| Compound | Symmetry | Functional | Result |
|---|---|---|---|
| Cs3AuS2 | R-3c | r2SCAN+rVV10 | field gradient Vzz (Au) -60.8 ×10²¹ V/m²; field gradient's asymmetry (Au) 0.00 |
| ordered Hg0.5Cd0.5At2 | P-4m2 | r2SCAN+rVV10 | field gradient Vzz (Hg) -4.29 ×10²¹ V/m²; field gradient's asymmetry (Hg) 0.00; quadrupole coupling size (Hg) 40.1 MHz; highest NQR line (Hg) 20.1 MHz |
| La3PtAg2 | Cmmm | DFT-r2SCAN | field gradient Vzz (Pt) -5.00 ×10²¹ V/m²; field gradient's asymmetry (Pt) 0.17 |
| CaAuSi | Pnma | DFT-r2SCAN | field gradient Vzz (Au) 18.1 ×10²¹ V/m²; field gradient's asymmetry (Au) 0.22 |
| Sr2Ir2Si | C2/c | DFT-r2SCAN | field gradient Vzz (Ir) -33.5 ×10²¹ V/m²; field gradient's asymmetry (Ir) 0.60 |
| Pd3PtAu6 | P21/m | DFT-r2SCAN | field gradient Vzz (Pt) -5.75 ×10²¹ V/m²; field gradient's asymmetry (Pt) 0.24 |
| HfPdAu | C2/m | DFT-r2SCAN | field gradient Vzz (Au) -18.6 ×10²¹ V/m²; field gradient's asymmetry (Au) 0.21 |
| SrPtAuAl2 | P4/nmm | DFT-r2SCAN | field gradient Vzz (Au) 8.85 ×10²¹ V/m²; field gradient's asymmetry (Au) 0.00; quadrupole coupling size (Au) 117 MHz; highest NQR line (Au) 58.5 MHz |